gaseous WBr5 was studied in PBE0-D3(BJ) (remark: spin-orbit coupling is treated only roughly), where its permanent electric dipole moment equals 0.82 D, its energy of the highest occupied molecular orbital equals -6.82 eV, its calculated H-L gap equals 2.20 eV, its zero point energy equals 11.2 kJ mol⁻¹, its standard molar entropy S°_m(298 K) equals 453 J/(mol K) and its harmonic wavenumber of the most intense infrared absorption equals 254 cm-1.

Within scalar-relativistic r2SCAN, a single gas-phase pair of neutral Al and K atoms (sign convention: + for a positive K end, state: lowest found) is found to have a dipole moment at a separation of 0.125 Å of -3.22 D, a dipole moment at a separation of 0.15 Å of -1.58 D, a dipole moment at a separation of 0.2 Å of -1.71 D, a dipole moment at a separation of 0.25 Å of 1.26 D, a dipole moment at a separation of 0.3 Å of 1.59 D and a dipole moment at a separation of 0.35 Å of 1.54 D.

Within scalar-relativistic r2SCAN, an isolated pair of neutral He and O atoms (lowest electronic state found, positive if the O end is positive) is found to have a dipole moment at a separation of 1.2 Å of -1.46 D, a dipole moment at a separation of 1.3 Å of -0.66 D, a dipole moment at a separation of 1.4 Å of -0.53 D, a dipole moment at a separation of 1.5 Å of -0.42 D, a dipole moment at a separation of 1.6 Å of -0.32 D and a dipole moment at a separation of 1.8 Å of -0.18 D.

Within ωB97M-V without VV10//ωB97X-D3(BJ), gaseous SeMe(SMe) (name: (methanethiolato)(methyl)selenium) is found to have a permanent electric dipole moment of 1.87 D.

gaseous GaMe2(CH2Ph) (name: (benzyl)dimethylgallium) was studied in ωB97M-V without VV10//ωB97X-D3(BJ), where its permanent electric dipole moment equals 0.64 D.

Within PBE0-D3(BJ), gaseous [BMe2(NMe2)]2 is found to have a permanent electric dipole moment of 0.75 D, an energy of the highest occupied molecular orbital of -7.19 eV, a calculated H-L gap of 6.92 eV, a zero point energy of 865.5 kJ mol⁻¹, a standard molar entropy S°_m(298 K) of 477 J/(mol K) and a harmonic wavenumber of the most intense infrared absorption of 1035 cm-1.

Within PBE0-D3(BJ), gaseous SiCl2(C2H4) is found to have a permanent electric dipole moment of 1.41 D, an energy of the highest occupied molecular orbital of -7.31 eV, a calculated H-L gap of 6.76 eV, a zero point energy of 150.1 kJ mol⁻¹, a standard molar entropy S°_m(298 K) of 332 J/(mol K) and a harmonic wavenumber of the most intense infrared absorption of 582 cm-1.

Within ωB97M-V without VV10//ωB97X-D3(BJ), gaseous Hacac (name: acetylacetone (enol)) is found to have a permanent electric dipole moment of 3.15 D and a mean static electronic polarizability ⟨α⟩ of 11.0 Å³.

Within ωB97M-V without VV10//ωB97X-D3(BJ), gaseous RhCl(NH2) (name: amidochlororhodium) (remark: a ground state's spin is unsure) is found to have a permanent electric dipole moment of 3.38 D.

Within scalar-relativistic r2SCAN, an isolated pair of neutral Kr and Ir atoms (lowest electronic state found, positive if the Ir end is positive) is found to have a dipole moment at a separation of 0.35 Å of -2.56 D, a dipole moment at a separation of 0.4 Å of -3.93 D, a dipole moment at a separation of 0.45 Å of -2.13 D, a dipole moment at a separation of 0.5 Å of -0.19 D, a dipole moment at a separation of 0.6 Å of 2.13 D and a dipole moment at a separation of 0.7 Å of 1.89 D.

gaseous Zr(C11H19NSi)Cl2 (C11H19NSi has SMILES CC(C)(C)[N-][Si](C)(C)c1ccc[cH-]1) (from the crystal with space group P-1, 2 formula units per primitive cell, hypothetical packing copied from the Ti analogue, an ordered model of a disordered crystal) was studied in rev-vdW-DF2, where its dipole moment magnitude equals 3.50 D, its average length of the Zr–Cl bonds equals 2.397 Å, its average length of the Zr–N bonds equals 2.065 Å and its average length of the Zr–C bonds equals 2.503 Å.

Within ωB97X-D3(BJ), gaseous Hf(OSiF(OSiH3)2)CpCl2 is found to have a magnitude of the dipole moment of 2.56 D.